## clean silicon (001) surface with the 2×1 reconstruction, reaction SiHCl3(g) → SiCl3* + H* (dissociative adsorption) at facing atoms of two dimer rows (bare Si and bare Si), computational cell spanning 2.36 nm^2
r²SCAN+rVV10 results
remark: a bare dimer is flat rather than buckled in some state
Si–Si separation in the transition state (bond formed in the reaction): 2.64 Å
saddle-point distance R(H···Si) of the bond formed in the reaction: 2.47 Å
TS bond length of the scissile Si-H bond: 1.54 Å
transition-state ν$_{imag}$ (lower bound): 222 cm⁻¹